| Formula | Symmetry | System | Method | Remark | Result |
|---|---|---|---|---|---|
| cesium lithium neptunium chloride Cs2LiNpCl6 | Fm-3m, #225 | - | r2SCAN+U | - | chlorine 3p band centre (filled states only, valence band top at zero) -3.19 eV |
| zinc neptunium oxide ZnNpO4 | Cmmm, #65 | - | r²SCAN | - | spacing between the uppermost valence band and the next one of like spin 0.54 eV |
| Cr(BF4)2 | C2/c | - | r2SCAN+U | - | local magnetic moment on Cr 3.20 μB |
| ZrCoNiIn intermetallic | F-43m, #216 | - | r²SCAN | - | real permittivity ε′ at 633 nm -2.9; absorptive part ε_2 of the complex permittivity for 633 nm light 27 |
| La6Ni2Ru intermetallic | P21/c, #14 | Ru-99 Moessbauer spectrometry | r²SCAN | - | δ_IS (Ru, rel. to Ru metal) 0.44 mm/s; Ru quadrupole coupling constant 0.20 mm/s; principal component of the electric field gradient at the ruthenium site 2.54 ×10²¹ V/m²; η of the EFG at Ru 0.98 |
| Mg3Cu4Al2 intermetallic | C2/m, #12 | - | r²SCAN | - | absorptive part of the interband relative permittivity at 0.5 eV 83; absorptive part of the interband relative permittivity at 0.75 eV 69; absorptive part of the interband relative permittivity at 1 eV 67; absorptive part of the interband relative permittivity at 1.25 eV 39; absorptive part of the interband relative permittivity at 1.5 eV 32; absorptive part of the interband relative permittivity at 2 eV 25 |
| HSSeTa | R3m, #160 | - | r2SCAN+rVV10 | - | conduction-band effective mass parallel to the ab plane 0.68 m_e; electron effective mass along the c axis 0.58 m_e |
| Tl2Cu2GeTe4 | Fmm2 | - | r2SCAN+rVV10 | - | σ_abs/V for a small spherical nanoparticle in water at λ = 400–700 nm 8.8 μm²/μm³; σ_abs/V for a small spherical nanoparticle in water at λ = 700–1350 nm 3.1 μm²/μm³ |
| chalcopyrite copper gallium telluride | - | - | r2SCAN+rVV10 | - | conduction-band effective mass parallel to the ab plane 0.096 m_e; electron effective mass along the c axis 0.098 m_e |
| Cs2Ni3Te4 | Fmmm | - | r2SCAN+rVV10 | - | Te 5p PDOS per atom integrated over occupied states 4.6; tellurium 5p band centre (filled states only, valence band top at zero) -3.22 eV |
| TiRh5Zn4 intermetallic | P4/mmm, #123 | - | r²SCAN | - | V/N 13.6 A^3/atom |
| potassium silver lanthanum chloride K2AgLaCl6 | P21/c, #14 | - | r2SCAN+rVV10 | - | average volume of potassium atoms by Bader partitioning 21.2 Å³; average volume of silver atoms by Bader partitioning 19.5 Å³; average volume of lanthanum atoms by Bader partitioning 20.6 Å³; average volume of chlorine atoms by Bader partitioning 33.7 Å³ |
| C19H12F5NO2S | P-1, #2 | - | r2SCAN+rVV10 | - | magnitude of the S quadrupole coupling constant 8.59 MHz; highest S NQR frequency 4.34 MHz |
| Cu2O4Sb2ScSe2 | I4/mmm, #139 | - | r2SCAN+rVV10 | metallic, and in good metals electrons carry most of the heat | bulk-to-shear modulus ratio 1.63; v_l 4.82 km/s; transverse wave speed c_T 2.80 km/s; mean sound speed 3.11 km/s; Debye temperature (Θ_D) 375 K; glass limit of κ_lat 0.95 W m-1 K-1 |
| LaTaO4 | I41/a | - | r²SCAN | - | effective mass of electrons 3.40 m_e |
| YFe2Ga3 | Cmcm | - | r²SCAN | - | ρλ figure of merit along the worst transport axis 36.5 ×10⁻¹⁶ Ω m² |